DFT results

Oxygen substituting for phosphorus (O_P) in MgP2 (space group P43212, tetragonal) (site 8b, x/a = 0.2, y/b = 0.72, z/c = 0.44) was studied in r2SCAN with HSE06 band edges, where its ε(1+/0) − E_v equals 1.05 eV, its E_c − ε(1+/0) equals 1.11 eV, its ε(0/1-) − E_v equals 1.35 eV and its E_c − ε(0/1-) equals 0.80 eV. The (10-10) surface of GaCuHf (space group P63/mmc, hexagonal) (CuGa termination above 2 Hf) was studied in DFT (r2SCAN), where its surface formation energy equals 2.10 J/m². The (111) surface of Pt6Ca2B (space group Fm-3m, cubic) (CaPt3 termination above B) was studied in DFT (r2SCAN), where its vacuum work function equals 4.33 eV. Within hybrid DFT (HSE06), a sodium interstitial (Na_i) in ErNaS2 (space group R-3m, rhombohedral) (remark: 4f levels left out) is found to have an ε(1+/0) − E_v of 3.20 eV and an E_c − ε(1+/0) of 0.05 eV. Within r2SCAN+rVV10, the (01-12) surface of ScY2LaSe6 (space group R3, rhombohedral) (2 Se termination above La and, on the other side, Se termination above Se and Y) is found to have a mean surface energy γ of 0.60 J/m² and an average isotropic surface stress (positive = tensile) of 0.3 N/m. Within r2SCAN with HSE06 band edges, samarium substituting for barium (Sm_Ba) in HfBa3F10 (space group Cmcm, orthorhombic) (4c site (0, 0.11, 0.25)) (remark: further charges may be stable) is found to have an emission FWHM at 300 K for hole capture in charge state 0 of 0.73 eV. The (001) surface of C3H12NNaO8P2 (space group P-1, triclinic) (H termination above O (out of HO), H (out of HO), HO and 2 H, from the bulk band edges) was studied in hybrid DFT (HSE06), where its E_vac − E_CBM equals -0.47 eV. Within DFT (r2SCAN), the (101) surface of Sn2CuZr (space group P4/nmm, tetragonal) (Sn termination above CuSn) is found to have a scalar surface stress ½ Tr f (positive if tensile) of 1.9 N/m.